Q: What does HSE06-D3(BJ)//r2SCAN+rVV10 give for the reaction [C3H4F3S]* + HfCl4 → Cl* + [C3H4F3S]HfCl3 at a full inhibitor layer of CF3C2H4SH (bound by CF3C2H4SH + OH* → C3H4SF3* + H2O; 3.3 per nm²) on amorphous HfO2 with 6.7 OH per nm² (1.19 nm² cell) (remark: not checked against measurements; in the adsorbed product the ligand only bridges to the surface; one patch of a glass that a learned potential made)?
A: The ΔE_rxn (separated reactants → adsorbed products) is -1.28 eV.

Task: estimate the optB88-vdW//r2SCAN+rVV10 result for the reaction Ru(dmbd)(CO)3 → Ru(dmbd)(CO)2* + CO (Ru(dmbd)(CO)3 = tricarbonyl(2,3-dimethylbutadiene)ruthenium) on TiN(111), with a full layer of O in the places of the next N, and H on one O in three (0.93 nm² cell) (remark: not checked against measurements).
Answer: reaction energy between isolated reactants and isolated products 1.63 eV

Q: What does HSE06-D3(BJ)//r2SCAN+rVV10 give for the reaction [C10H22Si]H* + RuO4 → [C10H22Si]ORuO2(OH)* at a full inhibitor layer of (dimethylamino)dimethyl(octyl)silane (bound by SiMe2(nOct)(NMe2) + H* → SiC10H23* + C2H7N; 2.8 per nm²) on a-SiO₂ (4.1 OH/nm²) (1.45 nm² supercell) (remark: not checked against measurements; one patch of a glass that a learned potential made; the reference layer relaxed to a lower form; the slab has a lower form)?
A: The ΔE_rxn (separated reactants → adsorbed products) is -1.97 eV.